{"compound": "periclase (MgO)", "system": "substitutional palladium impurity at the magnesium site, charge 0, spin 1, about Oh symmetry, nucleus: Mg with 6 O at 2.10 to 2.11 Å, 2.98 Å from the atom with the most spin, mean of 12 alike", "method": "PBEsol on HSE06 geometries", "remark": "the isotropic part lacks core polarization", "isotropic hyperfine constant a(²⁵Mg) [MHz]": 0.40, "²⁵Mg axial hyperfine parameter b (A∥ = a + 2b) [MHz]": -0.12}